Simulation summary

Within r2SCAN, calcium pyroniobate (space group C2/m) ((001) plane strained biaxially by -1%) (remark: doubtful) is found to have a harmonic average of the effective mass of holes over crystal directions of 1.891 m₀.